S in an interstitial position in GeO [P212121, no. 19] was studied in r2SCAN, against HSE06's band edges, where its acceptor level above the VBM equals 1.20 eV and its ionization energy of the deepest defect level, measured from the nearer band edge equals 0.44 eV.

Within r2SCAN+rVV10, against HSE06's band edges, O in an interstitial position in Ag2InGaTe2Se2 [C2, no. 5] is found to have an acceptor level above the VBM of 1.13 eV and an ionization energy of the deepest defect level, measured from the nearer band edge of 0.02 eV.

Si-site Hg in monoclinic Cu2SiS3 [Cc, no. 9] was studied in r2SCAN, against HSE06's band edges, where its acceptor level above the VBM equals 0.21 eV and its ionization energy of the deepest defect level, measured from the nearer band edge equals 0.60 eV.

Within r2SCAN, against HSE06's band edges, Si-site Al in 4H-SiC [P63mc, no. 186] is found to have an acceptor level above the VBM of 0.24 eV and an ionization energy of the deepest defect level, measured from the nearer band edge of 0.24 eV.

Within r2SCAN, against HSE06's band edges, Sc-site Cd in Sc2S3 [Fddd, no. 70] is found to have an acceptor level above the VBM of 0.28 eV, an ionization energy of the deepest defect level, measured from the nearer band edge of 0.28 eV, a photon energy ħω_max at the maximum of the defect emission band of 1.38 eV and a classical capture barrier of 1.41 eV.

Within a hydrogen-like model (on r2SCAN+rVV10's band mass), W-site Nb in 2H-WSe2 (remark: a hydrogen-like estimate) is found to have an acceptor level above the VBM of 0.09 eV and an ionization energy of the deepest defect level, measured from the nearer band edge of 0.09 eV.

Within r2SCAN, against HSE06's band edges, Hf-site Y in Sr2HfO4 [P42/ncm, no. 138] is found to have an acceptor level above the VBM of 1.21 eV, an ionization energy of the deepest defect level, measured from the nearer band edge of 1.21 eV, a photon energy ħω_max at the maximum of the defect emission band of 3.17 eV and a classical capture barrier of 2.41 eV.

Mg-site Ag in ordered Mg0.5Zn0.5Se [P-4m2, no. 115] was studied in r2SCAN+rVV10, against HSE06's band edges, where its acceptor level above the VBM equals 1.14 eV and its ionization energy of the deepest defect level, measured from the nearer band edge equals 1.14 eV.

S-site Sb in ordered CdSe0.8S0.2 [P3m1, no. 156] was studied in r2SCAN+rVV10, against HSE06's band edges, where its acceptor level above the VBM equals 0.82 eV and its ionization energy of the deepest defect level, measured from the nearer band edge equals 0.75 eV.

O in an interstitial position in beta-GaS [P63/mmc, no. 194] was studied in r2SCAN+rVV10, against HSE06's band edges, where its acceptor level above the VBM equals 2.35 eV and its ionization energy of the deepest defect level, measured from the nearer band edge equals 0.05 eV.

Al-site Ni in In2AlP3 [I-4m2, no. 119] was studied in r2SCAN, against HSE06's band edges, where its acceptor level above the VBM equals 0.67 eV and its ionization energy of the deepest defect level, measured from the nearer band edge equals 0.67 eV.

Y-site Sr in M'-type YTaO4 was studied in r2SCAN, against HSE06's band edges, where its acceptor level above the VBM equals 0.83 eV, its ionization energy of the deepest defect level, measured from the nearer band edge equals 0.83 eV, its photon energy ħω_max at the maximum of the defect emission band equals 3.51 eV and its classical capture barrier equals 2.29 eV.